Q: What does DFT-PBEsol give for Nb2VN3 (space group P-6m2) (+1.2% biaxial strain in the (0001) plane)?
A: The volume is 10.1 Å³ per atom.

Q: What does PET-MAD-S 1.6 (machine-learned potential) give for NbMo3C2N2 (space group P3m1, trigonal)?
A: The formation energy is -0.42 eV per atom.

Task: estimate the PBE0 result for ScZnAlC2 (space group P-4m2, tetragonal) (under 6 GPa).
Answer: calculated smallest direct gap 2.121 eV

Q: What does DFT-PBE give for a sheet of YInNb2S4Se4?
A: The mean distance to the nearest neighbour is 2.513 Å, the height between the outermost atoms is 3.147 Å, the lattice constant a is 7.292 Å, the lattice constant b is 13.54 Å and the mean distance from the Y site to its 6 nearest neighbours is 2.776 Å.

Q: What does PW91 give for Al3PN2 (space group Cmc21) (remark: doubtful)?
A: The hole mass (harmonic mean over directions) is 1.642 m_e.

Task: estimate the DFT-PBEsol result for TiSiC2 (space group R3m, rhombohedral) ((0001) plane strained biaxially by +2%, remaining dimensions unchanged) (remark: doubtful).
Answer: mean electron effective mass 0.99 electron masses

Task: estimate the DFT-PBE result for Mg2AsI (space group R3m, rhombohedral) (remark: doubtful: it includes the strain energy of another functional's geometry).
Answer: formation energy -0.65 eV per atom

Task: estimate the GFN1-xTB (tight binding) result for BAs (space group P63/mmc) (+1.5% uniaxial strain along [11-20]).
Answer: lowest optical phonon at the zone centre (negative if imaginary) -196.8 cm⁻¹